With PBEsol on HSE06 bands + spin-orbit coupling, we obtain for MgMoN2 in P63/mmc, no. 194 a mobility of holes parallel to the basal plane at room temperature of 619.0 cm2/V·s, a hole mobility parallel to c at room temperature of 257.3 cm2/V·s, an in-plane averaged hole mobility μh (strained plane, T = 300 K) of 619.0 cm2/V·s and an out-of-plane hole mobility at room temperature (normal to the strain plane) of 257.3 cm2/V·s.